Computed values

| crystal | case | functional | remark | result |
|---|---|---|---|---|
| amorphous InGaZnO4 of low density (4.75 g/cm³) | O vacancy holding one H (charge +1) | r2SCAN | not checked against measurements; a learned potential made the glass; with the core hole its sign may differ; some sites include a lasting rearrangement of the glass | 1σ scatter in the initial-state O 1s XPS binding-energy shift among 24 sites, each averaged over the O within 4 Å of the defect, relative to the same atoms without it 0.12 eV |
| amorphous In-Ga-Zn oxide (In:Ga:Zn = 5:1:3) | O vacancy (charge +2) | r2SCAN | not checked against measurements; a learned potential made the glass; with the core hole its sign may differ; some sites aren't minima in HSE06; some sites include a lasting rearrangement of the glass | 1σ scatter in the initial-state O 1s XPS binding-energy shift among 27 sites, each averaged over the O within 4 Å of the defect, relative to the same atoms without it 0.15 eV |